Computed values

compound & symmetry & theory & volume [Å³/atom] \\
\hline
Zr$_4$N$_5$ & I4/m & PBEsol & 13 \\
BaCuSF & P4/nmm & PBEsol & 18 \\